Calculated properties

Compound & Method & Remark & ΔE$_r$ (each adsorbed species calculated separately) [eV] \\
\hline
the reaction Mo(CH2CHCH2)* + O* → Mo(CH2CHCH)* + OH* on Mo(110) & r2SCAN+rVV10//rev-vdW-DF2 & this method puts whole depositions too far uphill & 0.88 \\
step with initial state cyclo[CCCHCHCHCH]* and final state CCHCHCHCHC* on Ru (0001) & r2SCAN+rVV10//rev-vdW-DF2 & not checked against measurements & -1.18 \\